When NbOCl₃ (P-42₁m) is calculated with r2SCAN+D4, the magnetic moment is 0.0 μB per atom.